Simulation summary

We ran transition-state theory on optB88-vdW//r2SCAN+rVV10 on the reaction [C4H9S]* + HfCl4 → Cl* + [C4H9S]HfCl3 at a full inhibitor layer of butanethiol (bound by BuSH → C4H9S* + H*; 0.7 per nm²) on dried a-SiO$_2$ with strained, exposed Si sites and 1.4 free OH/nm² (1.45 nm² supercell, gas pressure 10 Pa) (remark: not checked against measurements; one patch of a glass that a learned potential made; the slab has a lower form; with estimated vibrations) and found that its log10 of the rate constant of the reaction from the adsorbed state in s⁻¹ (250 °C) is -2.2.

We ran transition-state theory on rev-vdW-DF2//r2SCAN+rVV10 on the reaction [C4H9S]* + Hf(NO3)4 → NO3* + [C4H9S]Hf(NO3)3 at a full inhibitor layer of butanethiol (bound by BuSH → C4H9S* + ½ H2; 6.1 per nm²), less one molecule per cell, on clean Cu(111) surface (1.48 nm² supercell, gas pressure 10 Pa) (remark: not checked against measurements; from a constrained structure, not a true saddle; the adsorbed precursor is ionized, so this holds only at about one per cell; the products lie above the transition state; with estimated vibrations) and found that its log10 of the rate constant of the reaction from the adsorbed state in s⁻¹ (250 °C) is -11.5.

We ran transition-state theory on rev-vdW-DF2//r2SCAN+rVV10 on the reaction Hf(NEtMe)4 → HfC12H32N4(H)* (in which the surface's O-H bond parts, with what it took from the surface in brackets; Hf(NEtMe)4 = tetrakis(ethylmethylamido)hafnium) at a full inhibitor layer of acetylacetone (enol) (bound by Hacac + OH* → C5H7O2* + H2O; 3.3 per nm²) on amorphous HfO$_2$ with 6.7 OH/nm² (1.19 nm² supercell, gas pressure 10 Pa) (remark: not checked against measurements; crowded by its periodic images; one patch of a glass that a learned potential made; with estimated vibrations) and found that its log10 of the rate constant of the reaction from the adsorbed state in s⁻¹ (250 °C) is -5.1.

We ran transition-state theory on rev-vdW-DF2//r2SCAN+rVV10 on the reaction [C5H7O2]* + HfCp(NMe2)3 → NMe2* + [C5H7O2]Hf(C5H5)(NMe2)2 (HfCp(NMe2)3 = (cyclopentadienyl)tris(dimethylamido)hafnium) at a full inhibitor layer of acetylacetone (enol) (bound by Hacac + NH2* → C5H7O2* + NH3; 3.4 per nm²), less one molecule per cell, on amorphous Si$_3$N$_4$ with 4.3 NH$_2$ and 4.3 NH per 100 Å² of surface (1.16 nm² supercell, gas pressure 10 Pa) (remark: not checked against measurements; from a constrained structure, not a true saddle; its edge-sharing tetrahedra may be unusually reactive; one patch of a glass that a learned potential made; the slab has a lower form; with estimated vibrations) and found that its log10 of the rate constant of the reaction from the adsorbed state in s⁻¹ (250 °C) is -31.2.

When the reaction Mo(MeCp)(CO)2(NO) → Mo(MeCp)(CO)(NO)* + CO (Mo(MeCp)(CO)2(NO) = dicarbonyl(methylcyclopentadienyl)(nitrosyl)molybdenum) at a full inhibitor layer of aniline (bound by aniline + OH* → C6H6N* + H2O; 4.5 per nm²), less one molecule per cell, on amorphous Al2O3 with 7.2 OH per nm² (1.11 nm² cell, gas at 10 Pa) is calculated with transition-state theory on HSE06-D3(BJ)//r2SCAN+rVV10 (remark: not checked against measurements; a higher saddle may lie on the way; from a constrained structure, not a true saddle; one patch of a glass that a learned potential made; the constraint may raise the top; the slab has a lower form; the true top may be higher; with estimated vibrations), the log10 of the rate constant of the reaction from the adsorbed state in s⁻¹ (250 °C) is -23.7.

We ran transition-state theory on optB88-vdW//r2SCAN+rVV10 on the reaction HfCp2Cl2 → Hf(C5H5)2Cl* + Cl* (HfCp2Cl2 = dichlorobis(cyclopentadienyl)hafnium) at a full inhibitor layer of acetic acid (bound by AcOH → C2H3O2* + ½ H2; 7.6 per nm²) on clean Ru(0001) surface (1.57 nm² supercell, gas pressure 10 Pa) (remark: not checked against measurements; a surface atom is drawn up, over an unknown barrier; an inhibitor lifts off the surface, over an unknown barrier; from a constrained structure, not a true saddle; includes a rearrangement of the surface; the inhibitors move aside, over an unknown barrier; with estimated vibrations) and found that its log10 of the rate constant of the reaction from the adsorbed state in s⁻¹ (250 °C) is -23.5.

When the reaction Hf(NMe2)4 → Hf(NMe2)3* + NMe2* (Hf(NMe2)4 = tetrakis(dimethylamido)hafnium) at a full inhibitor layer of N,N-dimethylaniline (bound by PhNMe2 → C8H10N* + ½ H2; 2.0 per nm²) on clean W(110) surface (1.48 nm² supercell, gas pressure 10 Pa) is calculated with transition-state theory on rev-vdW-DF2//r2SCAN+rVV10 (remark: not checked against measurements; from a constrained structure, not a true saddle; with estimated vibrations), the log10 of the rate constant of the reaction from the adsorbed state in s⁻¹ (250 °C) is -19.8.

We ran transition-state theory on optB88-vdW//r2SCAN+rVV10 on the reaction RuCp2 → C10H9Ru* + H* (by C-H scission, with the H going to the surface's N; RuCp2 = bis(cyclopentadienyl)ruthenium) at a full inhibitor layer of aniline (bound by aniline → C6H6N* + ½ H2; 4.5 per nm²) on bare TiN(100) surface (1.78 nm² supercell, gas pressure 10 Pa) (remark: not checked against measurements; from a constrained structure, not a true saddle; its electronic state is in doubt; with estimated vibrations) and found that its log10 of the rate constant of the reaction from the adsorbed state in s⁻¹ (250 °C) is -32.8.

We ran transition-state theory on HSE06-D3(BJ)//r2SCAN+rVV10 on the reaction N-H* + HfCp(OMe)3 → N-Hf(OMe)3* + CpH (HfCp(OMe)3 = (cyclopentadienyl)trimethoxohafnium) on AlN(0001) surface terminated by NH$_2$ on three quarters of the top Al and by NH$_3$ on the remaining quarter (1.00 nm² supercell, gas pressure 10 Pa) (remark: r2SCAN+rVV10 missed its lab check on sticking probabilities; a lower path may exist; the polar slab has an unscreened field; with estimated vibrations) and found that its log10 of the rate constant of the reaction from the adsorbed state in s⁻¹ (250 °C) is -5.8.